We ran DD-r2SCAN on the (Hᵢ–V_O) defect complex in monoclinic Ga₂O₃ (O site in a shell of 3 Ga, mean radius 1.91 Å, charge states +2 and +1 with net moments of 1 μB and 0 μB respectively, the +2 state being metastable) (remark: one charge is never the lowest (negative U); the pair isn't bound at some charges) and found that its (2+/+) double donor level above the valence band is 0.69 eV and its (2+/+) double donor level below the conduction band is 4.85 eV.
When P on Si's site next to a vacancy of O in alpha-quartz SiO2 [P3221] (net spin 0 μB at charge +1 and 1 μB at charge 0, in a metastable form at charge 0) is calculated with HISS (remark: this method missed its lab check), the (+/0) donor level above the valence band is 6.41 eV and the donor ionization energy (+/0) is 2.56 eV.
We ran r2SCAN on Ta_Si in zinc-blende SiGe [F4̄3m] (ordered phase of the alloy, minimum-energy defect configuration at each q) (remark: one charge would lose its carrier to a band; not checked against measurements) and found that its (+/0) donor level above the valence band is -0.21 eV, its pressure coefficient of the (+1/0) transition level relative to the valence band maximum is 80 meV/GPa and its pressure coefficient of EC − ε(+1/0) is -97 meV/GPa.
When As on Mo's site in 2H-MoTe2 [P63/mmc] is calculated with G0W0 from r2SCAN + r2SCAN+rVV10 relaxation energies (remark: a charge may not be stable; not converged with the cell's size; not checked against measurements), the (-/2-) double acceptor level above the valence band is 1.05 eV.
We ran r2SCAN with HSE06 band edges on Co on Zr's site in HfZrO4 [Cmmm] (remark: less sure for a partly filled d or f shell; the carriers may be the host's own; a charge may not be stable; the host's gap may be too narrow; this method missed its lab check) and found that its (2-/3-) triple acceptor level above the valence band is 4.88 eV and its (2-/3-) triple acceptor level below the conduction band is 0.42 eV.
When the Se monovacancy in free-standing puckered GeSe monolayer is calculated with dielectric-dependent range-separated hybrid r2SCAN (remark: an unsure charge correction; such values missed their lab check), the (2+/+) double donor level above the valence band is -0.05 eV, the (2+/+) double donor level below the conduction band is 2.71 eV, the (+2/+1) transition level referenced to vacuum is -5.57 eV, the (-/2-) double acceptor level above the valence band is 1.88 eV, the (-/2-) double acceptor level below the conduction band is 0.77 eV and the (-1/-2) transition level referenced to vacuum is -3.63 eV.
We ran rev-vdW-DF2 on Zn on Sn's site in free-standing monolayer SnSe (puckered) (remark: such values missed their lab check) and found that its (0/2-) transition level above the valence band is 1.28 eV, its (0/2-) transition level below the conduction band is -0.27 eV and its (0/-2) transition level referenced to vacuum is -3.25 eV.
We ran HSE06 on the (V_O–F_O) defect complex in rutile GeO₂ [P4₂/mnm] (lowest formation energy configuration for each q) (remark: the pair may not be bound; its two charges lie on unlike sites or axes; not checked against measurements) and found that its (3+/+) transition level above the valence band is 2.17 eV, its pressure coefficient of the (+3/+1) transition level relative to the valence band maximum is -8 meV/GPa and its pressure coefficient of EC − ε(+3/+1) is 60 meV/GPa.
When Pd on Al's site in α-Al2O3 [R-3c] is calculated with G0W0 from r2SCAN + r2SCAN relaxation energies (remark: less sure for a partly filled d or f shell; an unsure finite-size correction; the host's gap may be too narrow; not converged with the cell's size; not checked against measurements), the (2-/3-) triple acceptor level above the valence band is 7.62 eV.
When a vacancy of Mg in MgO [Fm-3m] (in its lowest form at each charge) is calculated with DD-r2SCAN (remark: not checked against measurements), the acceptor ionization energy (0/-) is 1.89 eV, the pressure coefficient of the (0/-1) transition level relative to the valence band maximum is 2 meV/GPa and the pressure coefficient of EC − ε(0/-1) is 62 meV/GPa.
We ran DD-r2SCAN on Pd_Si in β-Si₃N₄ [P6₃/m] (lowest formation energy configuration for each q) (remark: the spin is unsure; not checked against measurements) and found that its acceptor ionization energy (0/-) is 1.82 eV, its pressure coefficient of the (0/-1) transition level relative to the valence band maximum is 25 meV/GPa and its pressure coefficient of EC − ε(0/-1) is -11 meV/GPa.
When P_Si in GeSi₃ [P4̄m2] (ordered alloy, 4-fold Si-coordinated 1c site, mean host bond length 2.36 Å) is calculated with HSE06 + a hydrogenic model with r2SCAN's band mass (remark: this method missed its lab check), the (+/0) donor level above the valence band is 0.90 eV and the donor ionization energy (+/0) is 0.03 eV.
We ran HSE06 on the (V_Si–V_C) defect complex in 4H-SiC (hk pair with h on the Si sublattice and k on the C sublattice, net magnetic moment 1 μB when the charge is +1 and 2 μB when it is 0) (remark: the spin is unsure; may be a broken-symmetry spin state) and found that its (+/0) donor level above the valence band is 1.04 eV and its donor ionization energy (+/0) is 2.11 eV.
When the (Se_Si–Se_Si) defect complex in c-Si (spin state with total moment 1 μB for defect charge +1 and 0 μB for defect charge 0) is calculated with HISS (remark: depends on the cell's size; this method missed its lab check), the (+/0) donor level above the valence band is 1.29 eV and the donor ionization energy (+/0) is 0.13 eV.
When the (V_In–Li_Zn) defect complex in InGaZnO₄ [P2/m] (cations ordered, In site, first shell of 6 O with mean distance 2.19 Å, m_tot = 1 μB at q = -1 and 2 μB at q = -2, metastable (not lowest-energy) state at q = -1) is calculated with r2SCAN (remark: may be a broken-symmetry spin state; one charge is never the lowest (negative U); this method missed its lab check), the (-/2-) double acceptor level above the valence band is 0.33 eV and the (-/2-) double acceptor level below the conduction band is 1.46 eV.
When N on O's site in amorphous In-Ga-Zn oxide (In:Ga:Zn = 1:1:2) (at an O site originally bonded to Ga at 1.84 Å, Ga at 1.88 Å, Zn at 1.97 Å) is calculated with r2SCAN (remark: a learned potential made the glass; not checked against measurements, and a related check on crystals missed; one site in one model; includes a lasting rearrangement of the glass), the (+/-) transition level above the valence band is 1.07 eV.
We ran HSE06 on the (Oᵢ–Oᵢ) defect complex in ferroelectric orthorhombic HfO₂ (lowest formation energy configuration for each q) (remark: not checked against measurements) and found that its (2+/0) transition level above the valence band is 1.06 eV, its pressure coefficient of the (+2/0) transition level relative to the valence band maximum is -15 meV/GPa and its pressure coefficient of EC − ε(+2/0) is 24 meV/GPa.
When Mo_C in cubic diamond (C) (spin state with total moment 1 μB for defect charge +1 and 2 μB for defect charge 0) is calculated with DD-r2SCAN, the (+/0) donor level above the valence band is 0.80 eV and the donor ionization energy (+/0) is 4.79 eV.
We ran DD-RSH-CAM on interstitial Pt in cubic Y2O3 [Ia-3] (remark: a lower state may be missing; spin-orbit coupling matters here, and is left out; less sure for a partly filled d or f shell; the carriers may be the host's own; a charge may not be stable; the host's gap may be too wide; this method missed its lab check) and found that its (2-/3-) triple acceptor level above the valence band is 6.68 eV and its (2-/3-) triple acceptor level below the conduction band is 0.40 eV.
When Pᵢ in rhombohedral MoS₂ is calculated with r2SCAN+rVV10 with HSE06 band edges (remark: a lower state may be missing), the acceptor ionization energy (0/-) is 0.23 eV and the (0/-) acceptor level below the conduction band is 1.20 eV.
When substitutional N on the O site in amorphous Ga-Zn-O (Ga:Zn = 1:5) (mean across sites) is calculated with r2SCAN (remark: a learned potential made the glass; not checked against measurements, and a related check on crystals missed), the (+/-) transition level above the valence band is 0.49 eV.
We ran HSE06 on an adatom of Zr on free-standing monolayer 1T-ZrS2 (remark: such values missed their lab check) and found that its acceptor ionization energy (0/-) is 1.74 eV, its (0/-) acceptor level below the conduction band is 0.32 eV, its (0/-1) transition level referenced to vacuum is -5.37 eV, its (-/2-) double acceptor level above the valence band is 2.09 eV, its (-/2-) double acceptor level below the conduction band is -0.03 eV and its (-1/-2) transition level referenced to vacuum is -5.02 eV.
When K_W in 2H-WS₂ [P6₃/mmc] is calculated with G0W0 from r2SCAN + r2SCAN+rVV10 relaxation energies (remark: not converged with the cell's size; not checked against measurements), the acceptor ionization energy (0/-) is 0.38 eV.
When P_O in wurtzite BeO [P6₃mc] is calculated with DD-RSH-CAM (remark: the host's gap may be too wide; this method missed its lab check), the (3+/2+) triple donor level above the valence band is 3.95 eV, the (3+/2+) triple donor level below the conduction band is 7.72 eV, the (2+/+) double donor level above the valence band is 4.31 eV, the (2+/+) double donor level below the conduction band is 7.36 eV, the (+/0) donor level above the valence band is 4.59 eV and the donor ionization energy (+/0) is 7.08 eV.